DFT results

1. tungsten molybdenum silicide W2MoSi6 (space group C222), neutral silicon-on-tungsten antisite, 36-atom cell: r2SCAN mean outward NN displacement Δr around the defect -0.021 angstrom, largest displacement of a host atom 0.113 angstrom
2. CdZn3SeSTe2 (space group Cm), neutral selenium-on-tellurium antisite, 32-atom cell: PBE mean outward NN displacement Δr around the defect -0.130 angstrom, largest displacement of a host atom 0.136 angstrom